Calculated properties

Calculations on Y4Mg5Ag [C2/m] with DFT-r2SCAN yield an yttrium 4d density of states at the Fermi energy per eV per yttrium atom of 1.27 and a silver 4d density of states at the Fermi energy per eV per silver atom of 0.065. With DFT-r2SCAN, we obtain for FeHf₆P₂ [No. 189] a hafnium 5d density of states at the Fermi energy per eV per hafnium atom of 0.68, an iron 3d density of states at the Fermi energy per eV per iron atom of 0.91 and a phosphorus 3p density of states at the Fermi energy per eV per phosphorus atom of 0.064. With r2SCAN+rVV10, we obtain for TaTi₂Te₆ [No. 12] a titanium 3d density of states at the Fermi energy per eV per titanium atom of 1.11, a tantalum 5d density of states at the Fermi energy per eV per tantalum atom of 1.04, a tellurium 5s density of states at the Fermi energy per eV per tellurium atom of 0.009 and a tellurium 5p density of states at the Fermi energy per eV per tellurium atom of 0.16. With DFT-r2SCAN, we obtain for Al₂Cu₄MnSc [No. 123] a scandium 3d density of states at the Fermi energy per eV per scandium atom of 0.67, a manganese 3d density of states at the Fermi energy per eV per manganese atom of 0.39, a copper 3d density of states at the Fermi energy per eV per copper atom of 0.088 and an aluminum 3p density of states at the Fermi energy per eV per aluminum atom of 0.31. With DFT-r2SCAN, we obtain for ZrTaCr [Imma] a zirconium 4d density of states at the Fermi energy per eV per zirconium atom of 1.02, a tantalum 5d density of states at the Fermi energy per eV per tantalum atom of 0.88 and a chromium 3d density of states at the Fermi energy per eV per chromium atom of 0.81. Calculations on Al₃Cu₇ [No. 12] with DFT-r2SCAN yield a copper 3d density of states at the Fermi energy per eV per copper atom of 0.081 and an aluminum 3p density of states at the Fermi energy per eV per aluminum atom of 0.38. Calculations on RuSnCaO₆ [No. 163] with DFT-r2SCAN yield a calcium 3d density of states at the Fermi energy per eV per calcium atom of 0.038, a tin 5s density of states at the Fermi energy per eV per tin atom of 0.017, a tin 5p density of states at the Fermi energy per eV per tin atom of 0.037, a ruthenium 4d density of states at the Fermi energy per eV per ruthenium atom of 1.44 and an oxygen 2p density of states at the Fermi energy per eV per oxygen atom of 0.41. With DFT-r2SCAN, we obtain for In₆IrSr₂ [No. 164] a strontium 4d density of states at the Fermi energy per eV per strontium atom of 0.34, an iridium 5d density of states at the Fermi energy per eV per iridium atom of 0.67, an indium 5s density of states at the Fermi energy per eV per indium atom of 0.068 and an indium 5p density of states at the Fermi energy per eV per indium atom of 0.32. With DFT-r2SCAN, we obtain for Cr2MnC2 [Cmcm] a chromium 3d density of states at the Fermi energy per eV per chromium atom of 0.81, a manganese 3d density of states at the Fermi energy per eV per manganese atom of 0.89 and a carbon 2p density of states at the Fermi energy per eV per carbon atom of 0.087. Calculations on YPd6Cu5 [Cmmm] with DFT-r2SCAN yield an yttrium 4d density of states at the Fermi energy per eV per yttrium atom of 0.25, a palladium 4d density of states at the Fermi energy per eV per palladium atom of 0.14 and a copper 3d density of states at the Fermi energy per eV per copper atom of 0.11. Calculations on SnAuNi₂ [No. 59] with DFT-r2SCAN yield a nickel 3d density of states at the Fermi energy per eV per nickel atom of 0.64, a gold 5d density of states at the Fermi energy per eV per gold atom of 0.12, a tin 5s density of states at the Fermi energy per eV per tin atom of 0.060 and a tin 5p density of states at the Fermi energy per eV per tin atom of 0.35. Calculations on Ag₅Mg₄La [No. 123] with DFT-r2SCAN yield a lanthanum 5d density of states at the Fermi energy per eV per lanthanum atom of 1.38, a lanthanum 4f density of states at the Fermi energy per eV per lanthanum atom of 0.19 and a silver 4d density of states at the Fermi energy per eV per silver atom of 0.036. Calculations on BaNiPuSe3 [Cmcm] with r2SCAN+rVV10 yield a barium 5d density of states at the Fermi energy per eV per barium atom of 0.071, a nickel 3d density of states at the Fermi energy per eV per nickel atom of 0.99, a plutonium 6d density of states at the Fermi energy per eV per plutonium atom of 0.094, a plutonium 5f density of states at the Fermi energy per eV per plutonium atom of 1.75 and a selenium 4p density of states at the Fermi energy per eV per selenium atom of 0.093. With DFT-r2SCAN, we obtain for WNbTa₆ [No. 65] a tantalum 5d density of states at the Fermi energy per eV per tantalum atom of 1.01, a niobium 4d density of states at the Fermi energy per eV per niobium atom of 1.04 and a tungsten 5d density of states at the Fermi energy per eV per tungsten atom of 0.70. Calculations on WNi6Rh2 [C2/m] with DFT-r2SCAN yield a tungsten 5d density of states at the Fermi energy per eV per tungsten atom of 0.54, a nickel 3d density of states at the Fermi energy per eV per nickel atom of 0.95 and a rhodium 4d density of states at the Fermi energy per eV per rhodium atom of 0.65. With DFT-r2SCAN, we obtain for ordered USe₀.₅S₀.₅ [No. 166] a uranium 6d density of states at the Fermi energy per eV per uranium atom of 0.30, a uranium 5f density of states at the Fermi energy per eV per uranium atom of 0.77, a selenium 4p density of states at the Fermi energy per eV per selenium atom of 0.036 and a sulfur 3p density of states at the Fermi energy per eV per sulfur atom of 0.039. With DFT-r2SCAN, we obtain for Sn₄Pd₃NiSr₂ [No. 115] a strontium 4d density of states at the Fermi energy per eV per strontium atom of 0.44, a nickel 3d density of states at the Fermi energy per eV per nickel atom of 0.72, a palladium 4d density of states at the Fermi energy per eV per palladium atom of 0.24, a tin 5s density of states at the Fermi energy per eV per tin atom of 0.054 and a tin 5p density of states at the Fermi energy per eV per tin atom of 0.52. Calculations on Cu₂PbNaCl₆ [No. 1] with r2SCAN+U+rVV10 yield a lead 6s density of states at the Fermi energy per eV per lead atom of 0.001, a lead 6p density of states at the Fermi energy per eV per lead atom of 0.004, a copper 3d density of states at the Fermi energy per eV per copper atom of 0.38 and a chlorine 3p density of states at the Fermi energy per eV per chlorine atom of 0.083. Calculations on Bi₂Tl₆Cs [No. 123] with r2SCAN+rVV10 yield a thallium 6s density of states at the Fermi energy per eV per thallium atom of 0.097, a thallium 6p density of states at the Fermi energy per eV per thallium atom of 0.47, a bismuth 6s density of states at the Fermi energy per eV per bismuth atom of 0.049 and a bismuth 6p density of states at the Fermi energy per eV per bismuth atom of 0.55. Calculations on Ni₂Ta₃Zr [No. 42] with DFT-r2SCAN yield a zirconium 4d density of states at the Fermi energy per eV per zirconium atom of 0.91, a tantalum 5d density of states at the Fermi energy per eV per tantalum atom of 1.04 and a nickel 3d density of states at the Fermi energy per eV per nickel atom of 0.42. Calculations on Sc2AgZn3 [Pmm2] with DFT-r2SCAN yield a scandium 3d density of states at the Fermi energy per eV per scandium atom of 1.12, a silver 4d density of states at the Fermi energy per eV per silver atom of 0.055 and a zinc 3d density of states at the Fermi energy per eV per zinc atom of 0.012. With DFT-r2SCAN, we obtain for In₁₂PdLa₄ [No. 229] a lanthanum 5d density of states at the Fermi energy per eV per lanthanum atom of 0.31, a lanthanum 4f density of states at the Fermi energy per eV per lanthanum atom of 0.077, a palladium 4d density of states at the Fermi energy per eV per palladium atom of 0.086, an indium 5s density of states at the Fermi energy per eV per indium atom of 0.051 and an indium 5p density of states at the Fermi energy per eV per indium atom of 0.15. With r2SCAN+rVV10, we obtain for PdIrSr₆ [No. 12] a strontium 4d density of states at the Fermi energy per eV per strontium atom of 0.51, an iridium 5d density of states at the Fermi energy per eV per iridium atom of 0.12 and a palladium 4d density of states at the Fermi energy per eV per palladium atom of 0.037. Calculations on Co₉FeNb₂ [No. 123] with DFT-r2SCAN yield a niobium 4d density of states at the Fermi energy per eV per niobium atom of 0.16, an iron 3d density of states at the Fermi energy per eV per iron atom of 0.25 and a cobalt 3d density of states at the Fermi energy per eV per cobalt atom of 0.49. Calculations on Ta2NbAu [P4/mmm] with DFT-r2SCAN yield a tantalum 5d density of states at the Fermi energy per eV per tantalum atom of 0.95, a niobium 4d density of states at the Fermi energy per eV per niobium atom of 0.55 and a gold 5d density of states at the Fermi energy per eV per gold atom of 0.17. With DFT-r2SCAN, we obtain for Au₇V [No. 225] a vanadium 3d density of states at the Fermi energy per eV per vanadium atom of 1.66 and a gold 5d density of states at the Fermi energy per eV per gold atom of 0.089. With DFT-r2SCAN, we obtain for PtSc₄C₂ [No. 63] a scandium 3d density of states at the Fermi energy per eV per scandium atom of 0.70, a platinum 5d density of states at the Fermi energy per eV per platinum atom of 0.13 and a carbon 2p density of states at the Fermi energy per eV per carbon atom of 0.19. Calculations on BaLa2P [R3m] with r2SCAN+rVV10 yield a barium 5d density of states at the Fermi energy per eV per barium atom of 1.88, a lanthanum 5d density of states at the Fermi energy per eV per lanthanum atom of 0.84, a lanthanum 4f density of states at the Fermi energy per eV per lanthanum atom of 0.070 and a phosphorus 3p density of states at the Fermi energy per eV per phosphorus atom of 0.10. Calculations on Sn₂AuNi [No. 59] with DFT-r2SCAN yield a nickel 3d density of states at the Fermi energy per eV per nickel atom of 0.43, a gold 5d density of states at the Fermi energy per eV per gold atom of 0.095, a tin 5s density of states at the Fermi energy per eV per tin atom of 0.078 and a tin 5p density of states at the Fermi energy per eV per tin atom of 0.42. Calculations on WTa₂Te₂Se₄ [No. 156] with r2SCAN+rVV10 yield a tantalum 5d density of states at the Fermi energy per eV per tantalum atom of 0.96, a tungsten 5d density of states at the Fermi energy per eV per tungsten atom of 0.38, a tellurium 5s density of states at the Fermi energy per eV per tellurium atom of 0.002, a tellurium 5p density of states at the Fermi energy per eV per tellurium atom of 0.053 and a selenium 4p density of states at the Fermi energy per eV per selenium atom of 0.12. Calculations on InCuY [No. 189] with DFT-r2SCAN yield an yttrium 4d density of states at the Fermi energy per eV per yttrium atom of 0.58, a copper 3d density of states at the Fermi energy per eV per copper atom of 0.060, an indium 5s density of states at the Fermi energy per eV per indium atom of 0.019 and an indium 5p density of states at the Fermi energy per eV per indium atom of 0.27. Calculations on NbTe₃ [No. 11] with r2SCAN+rVV10 yield a niobium 4d density of states at the Fermi energy per eV per niobium atom of 0.63, a tellurium 5s density of states at the Fermi energy per eV per tellurium atom of 0.015 and a tellurium 5p density of states at the Fermi energy per eV per tellurium atom of 0.22.